Calculated properties

Hf3Ge2 (space group P4/mbm), Sb substituting for Hf (4-fold site), 1 in 18 by r2SCAN -> substitution energy 2.61 eV
monoclinic Co2La3Ge4 (space group C2/m, no. 12), substitutional bismuth on the germanium site (3-fold site), on 1 of 12 sublattice sites by r2SCAN -> substitution energy 0.81 eV
orthorhombic Au5Ta (space group Amm2, no. 38), substitutional molybdenum on the tantalum site, on 1 of 6 sublattice sites by WC (remark: doubtful: it includes the strain energy of another functional's geometry) -> substitution energy 0.87 eV
trigonal In3Ca9O2 (space group P-3m1, no. 164), substitutional tin on the indium site (site 2 of 2), on 1 of 6 sublattice sites by vdW-DF2 (remark: doubtful: it includes the strain energy of another functional's geometry) -> substitution energy -0.87 eV